When gaseous Ga(EtCp)⁺ (doublet, cation of: (ethylcyclopentadienyl)gallium) is calculated with ωB97X-D3(BJ), the Hirshfeld charge of the gallium atom is 0.51 e, the stockholder (Hirshfeld) charge on the ethylcyclopentadienyl ligand is 0.49 e, the Ga Hirshfeld spin population is 0.08 and the Hirshfeld spin population on the ethylcyclopentadienyl ligand is 0.92.

When gaseous Ga(OEt)3 (name: triethoxogallium) is calculated with ωB97X-D3(BJ), the Hirshfeld charge of the gallium atom is 0.66 e and the Hirshfeld charge on each ethoxo ligand is -0.22 e.

We ran ωB97X-D3(BJ) on gaseous GaMe(OMe) (name: methoxo(methyl)gallium) and found that its Hirshfeld charge of the gallium atom is 0.39 e, its net Hirshfeld charge on the Me ligand is -0.12 e, its Hirshfeld fragment charge of CH3O is -0.28 e, its Ga Hirshfeld spin population is 0.69, its Hirshfeld spin population of the methyl group is 0.20 and its Hirshfeld α − β electron population of the CH3O fragment is 0.11.

We ran ωB97X-D3(BJ) on gaseous GaFCl2⁺ (doublet, cation of: dichlorofluorogallium) and found that its Hirshfeld charge of the gallium atom is 0.85 e, its Hirshfeld charge of the fluorine atom is -0.19 e, its Hirshfeld partial charge on each chlorine atom is 0.17 e, its Ga Hirshfeld spin population is 0.01, its F Hirshfeld spin population is 0.00 and its Hirshfeld spin population on each Cl atom is 0.50.

We ran ωB97X-D3(BJ) on gaseous GaCl2(SMe)⁻ (doublet, anion of: dichloro(methanethiolato)gallium) and found that its Hirshfeld charge of the gallium atom is 0.12 e, its Hirshfeld partial charge on each chlorine atom is -0.39 e, its Hirshfeld charge on the methanethiolato ligand is -0.35 e, its Ga Hirshfeld spin population is 0.65, its minimum Hirshfeld spin population on any Cl atom is 0.09 and its highest chlorine atomic spin population (Hirshfeld) is 0.10.

When gaseous GaMe2(O2CH)⁻ (doublet, rearranged, anion of: (formato)dimethylgallium) is calculated with ωB97X-D3(BJ), the Hirshfeld charge of the gallium atom is 0.16 e and the Ga Hirshfeld spin population is 0.72.

We ran ωB97X-D3(BJ) on gaseous GaHCl⁺ (singlet, cation of: chlorohydridogallium) and found that its Hirshfeld charge of the gallium atom is 0.93 e, its Hirshfeld charge of the hydrogen atom is 0.04 e and its Hirshfeld charge of the chlorine atom is 0.04 e.

When gaseous Ga(OAc) (name: (acetato)gallium) is calculated with ωB97X-D3(BJ), the Hirshfeld charge of the gallium atom is 0.33 e and the Hirshfeld charge on the acetato ligand is -0.33 e.